Computed values

Q: What does DFT (r2SCAN) give for BaMnPuO₆ in P3̄1c, no. 163?
A: The energy above the ground-state hull is 72 meV/atom, the cohesive energy is 5.45 eV atom⁻¹, the density ρ is 6.32 g/cm^3 and the formation energy with SOC is -2.671 eV atom⁻¹.

Task: estimate the r²SCAN+U result for GeVO₄ in I4₁md, no. 109.
Answer: energy above the ground-state hull 0.0 meV/atom and density ρ 5.43 g/cm^3

Task: estimate the DFT (r2SCAN) result for ScNbRh6 in P-6m2.
Answer: average atomic basin volume of scandium from Bader analysis 9.2 Å3, average atomic basin volume of niobium from Bader analysis 12.2 Å3 and average atomic basin volume of rhodium from Bader analysis 16.0 Å3

Task: estimate the DFT (r2SCAN) result for Mg₂Pd₅Te in Pbam, no. 55.
Answer: real part of the dielectric function at 633 nm -5.5 and Im(ε) at 633 nm 21

Task: estimate the DFT (r2SCAN) result for Ta7Co6 in R-3m.
Answer: magnetization M 0.08 μ_B/atom

Task: estimate the DFT (r2SCAN) result for ScPd4Al3 in R-3m.
Answer: minimum palladium–aluminum bond distance d_min 2.57 Å and minimum scandium–palladium bond distance d_min 2.74 Å

Q: What does DFT (r2SCAN) give for La₄Ir₄Ge₃ in C2/c, no. 15?
A: The enthalpy of formation is -0.93 eV atom⁻¹.

Q: What does DFT (r2SCAN) give for Hf3ZrMn2 in P4/mmm?
A: The 5d-projected electron count per Hf site in the occupied bands is 3.2, the Hf 5d-band center vs. E_F (occupied states) is -1.64 eV, the 4d-projected electron count per Zr site in the occupied bands is 3.2, the Zr 4d-band center vs. E_F (occupied states) is -1.43 eV, the 3d-projected electron count per Mn site in the occupied bands is 5.6 and the Mn 3d-band center vs. E_F (occupied states) is -2.51 eV.

Task: estimate the r²SCAN+rVV10 result for RbAgCeBr₆ in P3̄1c, no. 163.
Answer: enthalpy of formation -1.51 eV atom⁻¹

Task: estimate the DFT (r2SCAN) result for SrPdS₂ in Cmcm, no. 63.
Answer: c-axis electron effective mass 0.50 m0, conduction-band effective mass along a 0.89 m0 and effective electron mass in the b direction 1.5 m0

Q: What does hybrid DFT (HSE06) give for TlFeCr₂O₈ in C2/m, no. 12?
A: The magnitude of the largest Fe magnetic moment within atomic spheres is 4.03 μ_B.

Q: What does r²SCAN+U give for MnAsO2 in P-1?
A: The plasma energy is 5.02 eV, the RMS Fermi velocity is 6.48 ×10⁵ m/s, the λ × ρ_0 is 14.9 ×10⁻¹⁶ Ω m², the ħω_p,min is 1.95 eV, the Drude plasma energy (maximum over directions) is 6.14 eV and the ρλ product along the best axis is 9.83 ×10⁻¹⁶ Ω m².